Calculations on MnGa [P2₁3] (at 5 GPa) with DFT (PBEsol) yield a lowest optical phonon frequency at Γ (imaginary shown as negative) of 84.68 cm⁻¹.

Calculations on PbSbO₂I [Cmcm] with r2SCAN meta-GGA yield a mean atomic volume of 22.2 Å³ per atom.

Calculations on NbZn2Ag [P4/mmm] with DFT (PBEsol) yield a Debye temperature from elastic constants of 326.5 K.

With DFT (PBEsol), we obtain for SrAu₂InSn [Imm2] a density of electronic states g(E) within roughly 0.2 eV on either side of the Fermi level of 0.409 states/eV per atom, a polycrystalline shear modulus in the Voigt-Reuss-Hill approximation of 13.66 GPa, a Hill-averaged Young's modulus of 38.34 GPa, a Voigt-Reuss-Hill Poisson ratio ν_VRH of 0.403, a polycrystalline longitudinal sound velocity of 2.929 km s⁻¹ and an isotropic aggregate VS of 1.182 km s⁻¹.

Calculations on Mg2TaN3 [C2/m] with PET-MAD-S 1.6+D3(BJ) (machine-learned potential) yield an E_f of -1.44 eV per atom.

With HISS, we obtain for Cd6Zn2SSe7 [P3m1] a computed lowest direct bandgap of 2.055 eV and a hole effective mass (harmonic mean over directions) of 0.410 m_e.

With HISS, we obtain for W₃B₂ [P4/mbm] a computed band gap Eg of 0.00 eV.

Calculations on Si₃Ge₅ [Pmm2] with DFT (PBEsol) (remark: without LO-TO splitting) yield a top zone-centre optical mode of 468 cm⁻¹.